Calculated properties

[DFT-r2SCAN] MgH2 [Fd-3m]: theoretical band gap = 0.10 eV
[r2SCANh] CaHo2S4 [Pnma] (remark: 4f levels left out): theoretical band gap = 2.47 eV
[DFT-HSE06] K2MoCl4 [I4/mmm]: theoretical band gap = 3.35 eV
[r2SCANh] BaAl4Se7 [Pc]: theoretical band gap = 3.54 eV
[DFT-HSE06] CsK2Bi [Fm-3m]: theoretical band gap = 1.07 eV
[DFT-HSE06] CaSn(BO3)2 [R-3]: theoretical band gap = 5.91 eV
[DFT-r2SCAN] Sr2NbMoO6 [P21/c]: theoretical band gap = 0.00 eV
[DFT-r2SCAN] Na2SiSe3 [P-1]: theoretical band gap = 2.63 eV
[DFT-HSE06] La3Cu3As4 [I-43d]: theoretical band gap = 0.93 eV
[DFT-r2SCAN] NaCu3Te2 [R-3m]: theoretical band gap = 0.62 eV
[r2SCANh] Ba2SiS4 [P21/m]: theoretical band gap = 4.18 eV
[DFT-HSE06] AcSI [Pnma]: theoretical band gap = 3.29 eV